Computed values

PBEsol gives Ga6NbZr in P4/mmm, tetragonal a net spin moment of 0.00 μ_B/atom.
r²SCAN+rVV10, averaged at 300 K gives As3BrHg2 in C2/c, monoclinic an average effective mass of holes of 0.71 m_0.
r²SCAN+rVV10 gives AsBaK in P6_3/mmc, hexagonal a mass per unit volume of 4.25 g/cc and a crystal binding energy relative to isolated atoms of 3.09 eV/atom.
r²SCAN+U predicts that 2H-BaNiO3 in P63/mmc has a net spin moment of 0.00 μ_B/atom.
r2SCAN gives PtCuBe in Cmcm a logarithmic moment ω_log of the Eliashberg spectral function at the r2SCAN level of 17.0 meV and a twice the first moment of the Eliashberg function α²F(ω) in r2SCAN of 271 meV².
r²SCAN+rVV10 predicts that Li4CaSn4Te7 in P3m1 has a cell volume per atom of 28.5 Å^3/atom.
r2SCAN predicts that Chevrel phase InMo6S8 has a solar absorptance of a flat surface of 57 %, a visible light transmittance of a film 200 nm thick of 0.0 %, a median-to-maximum ratio of the plasma frequencies along the three principal axes of 0.73, an optical reflectance for 555 nm light of 41 %, a plasmonic figure of merit −ε′/ε″ at 555 nm of 0.00 and a ΔR between polarizations at 555 nm of 1 points.
r²SCAN+rVV10 with independent particles and HSE06's gap, at 589 nm gives KN3 (potassium azide) in C2/m, monoclinic (gap: HSE06, wavelength: 589, thickness: 500) a n at 589 nm (for ħω < direct Eg) of 1.79 and a birefringence Δn at 589 nm for a photon energy below the direct gap of 0.853.
r2SCAN predicts that TiTcAl6 in Cmmm has a cell volume per atom of 14.9 Å^3/atom.
r²SCAN+rVV10 predicts that chalcopyrite copper indium telluride has a mass per unit volume of 6.04 g/cc, a decomposition energy ΔEd (compound minus competing phases) of -27 meV atom⁻¹ and a crystal binding energy relative to isolated atoms of 3.28 eV/atom. As measured, it has a density of 6.1 g/cm³ (chalcopyrite) and a cohesive energy of 2.78 eV per atom (mass spectrometry).
r2SCAN predicts that Bi2Cl3KO2 in Cmcm, orthorhombic has a ΔEf of -1.58 eV/atom.
r²SCAN+rVV10 gives KSnBr3 (potassium tin tribromide) in R-3, rhombohedral a cell volume per atom of 37.9 Å^3/atom.
r²SCAN+rVV10 gives Br2SSe in Cc, monoclinic a net spin moment of 0.00 μ_B/atom.
HSE06 predicts that Li4S2SrTe in R-3m, rhombohedral has a theoretical E_gap of 2.86 eV.
r2SCAN predicts that GeNbZr in I4/mmm, tetragonal has a r2SCAN resistivity of a square wire of width 8 nm at 300 K of 33.5 uOhm cm.
r²SCAN+rVV10 gives Br2CaIK in Cmcm, orthorhombic (remark: or more) a maximum eigenvalue of the hole effective-mass tensor of 50 m_0.